DFT results

Cs4ZrSnI12 (space group R-3m, no. 166) (+0.75% biaxial strain in the (11-20) plane) was studied in PET-MAD-S 1.6+D3(BJ) (machine-learned potential), where its ΔE vs. the undeformed cell equals 0.122 meV/atom and its mean in-plane stress σ∥ (positive = tensile) equals 0.178 GPa.
A 2D sheet of Re2VS4Se2 (+4% biaxial strain in its plane) was studied in DFT (PBE), where its mean density of states in a window of roughly ±0.2 eV centred on EF equals 0.312 states/eV per atom.
Within DFT (PBE), ScCo6InN2 (space group P4/mmm, no. 123) is found to have a magnetic moment per atom of 0.54 μ_B/atom.
Sb2TaOsO8 (space group I-4, no. 82) was studied in r2SCAN meta-GGA (remark: doubtful: it includes the strain energy of another functional's geometry), where its E_form equals -1.55 eV per atom.